Simulation summary

Formula  Symmetry  System  Functional  Remark  Result
yttrium aluminum phosphide (YAlP2)  No. 156  -  LDA  doubtful  electron effective mass 0.55 m_e
Ti-Cu-Al compound TiCu2Al  No. 216  constrained to the TiCu2Ga lattice  r2SCAN  -  average nearest-neighbor distance 2.589 Å; average nearest-neighbor distance at the 8-coordinate Al site 2.589 Å
Be3ZnSeTe3  No. 6  +2% biaxial strain in (100), no Poisson relaxation  PBEsol  -  lowest optical phonon frequency at Γ (imaginary shown as negative) 55.28 cm-1
Ca2Co3Pt  R-3m  -  r2SCAN+SOC  -  magnetic moment 0.73 μB per atom
TiHfPtSe6  P312  -  r2SCAN  -  electron effective mass 1.11 m_e
caesium niobate (CsNbO3)  No. 160  -  WC  -  electron effective mass 1.59 m_e
Ni-Sc compound NiSc  No. 221  -  r2SCAN  -  calculated E_gap 0.00 eV
Ba-Y compound BaY3  No. 123  -  LAK  -  DOS within ~0.2 eV of EF 1.854 states/eV per atom; average vF 2.216 10⁵ m/s